OH-terminated amorphous SiO2 (4.1 OH nm⁻²), reaction C5H9O2* + H2O → tBuCOOH + OH* at a full inhibitor layer of pivalic acid (bound by tBuCOOH + OH* → C5H9O2* + H2O; 2.8 per nm²), 1.45 nm² surface unit cell | r²SCAN+rVV10 (remark: one patch of a glass that a learned potential made; the slab has a lower form) | r(O–Si) for the bond formed, product structure: 1.62 Å